Calculated properties

SrAgO$_{2}$ (Cmmm); r²SCAN; electronic density of states near the Fermi level (within about 0.2 eV) 0.181 states/eV per atom